DFT results

| formula | functional | remark | result |
|---|---|---|---|
| gas-phase reaction GeCl4(OH2) → GeCl4 + H2O | PBE0-D3(BJ) | a ligand is only loosely held | Ge-L bond length in the reactant (L = leaving ligand, bound through O) 3.357 angstrom; Wiberg-Mayer bond order to the leaving group (total) 0.00; Bader charge of the leaving ligand in the reactant 0.00 e; vertical electronic dissociation energy (unrelaxed fragments) 12 kJ mol⁻¹ |
| gas-phase reaction Ge(OtBu)4 → Ge(OtBu)3 + OtBu | PBE0-D3(BJ) | - | Ge-L bond length in the reactant (L = leaving ligand, bound through O) 1.751 angstrom; Wiberg-Mayer bond order to the leaving group (total) 0.79; relaxed bond force constant k_relaxed for the bond that dissociates 396 N/m; Bader charge of the leaving ligand in the reactant -0.63 e; vertical electronic dissociation energy (unrelaxed fragments) 399 kJ mol⁻¹ |